PBEsol predicts that TaMoN2 (space group Pmma) (remark: without LO-TO splitting) has a highest phonon wavenumber at q = 0 (without LO–TO splitting) of 659 cm^-1. PBEsol gives W4Nb5 (space group P-3m1) (remark: without LO-TO splitting) a highest phonon wavenumber at q = 0 (without LO–TO splitting) of 246 cm^-1. PET-OMat-S (machine-learned potential) gives Au7Cu (space group Fmmm) (remark: without LO-TO splitting) a highest phonon wavenumber at q = 0 (without LO–TO splitting) of 144 cm^-1. PET-OMat-S (machine-learned potential) predicts that Ag4InSn2Sb (space group Pmm2) (remark: without LO-TO splitting) has a highest phonon wavenumber at q = 0 (without LO–TO splitting) of 132 cm^-1. PBEsol gives FeNiCu2 (space group P4mm) (remark: without LO-TO splitting) a highest phonon wavenumber at q = 0 (without LO–TO splitting) of 287 cm^-1. PET-OMat-S (machine-learned potential) gives Zr4NiGaN2 (space group P-6m2) (remark: without LO-TO splitting) a highest phonon wavenumber at q = 0 (without LO–TO splitting) of 484 cm^-1. MACE-MPA-0 (machine-learned potential) predicts that VWTiHf2N5 (space group Imm2) (remark: without LO-TO splitting) has a highest phonon wavenumber at q = 0 (without LO–TO splitting) of 571 cm^-1. PET-OMat-S (machine-learned potential) predicts that RbCoO2 (space group P63/mmc) (remark: without LO-TO splitting) has a highest phonon wavenumber at q = 0 (without LO–TO splitting) of 551 cm^-1. PBEsol predicts that Mn3Ni2IrSi6 (space group C2/m) (remark: without LO-TO splitting) has a highest phonon wavenumber at q = 0 (without LO–TO splitting) of 393 cm^-1. PBEsol gives VMoCo8 (space group P4/m) (remark: without LO-TO splitting) a highest phonon wavenumber at q = 0 (without LO–TO splitting) of 278 cm^-1. HSE06+D3 gives butter of arsenic (space group R-3) (at 6 GPa) (remark: without LO-TO splitting) a highest phonon wavenumber at q = 0 (without LO–TO splitting) of 403 cm^-1. SG4 gives AgCuAuSn (space group Pmmm) (remark: without LO-TO splitting) a highest phonon wavenumber at q = 0 (without LO–TO splitting) of 169 cm^-1. MACE-MPA-0 (machine-learned potential) gives Ta2CoPt2CuAl2 (space group P-4m2) (remark: without LO-TO splitting) a highest phonon wavenumber at q = 0 (without LO–TO splitting) of 318 cm^-1. r2SCAN predicts that Fe7Pd (space group Pmmm) (remark: without LO-TO splitting) has a highest phonon wavenumber at q = 0 (without LO–TO splitting) of 295 cm^-1. MACE-MPA-0 (machine-learned potential) predicts that CuCoNiSn2 (space group P3m1) (remark: without LO-TO splitting) has a highest phonon wavenumber at q = 0 (without LO–TO splitting) of 252 cm^-1. LDA predicts that CdInBiTe (space group R3m) (remark: without LO-TO splitting) has a highest phonon wavenumber at q = 0 (without LO–TO splitting) of 164 cm^-1.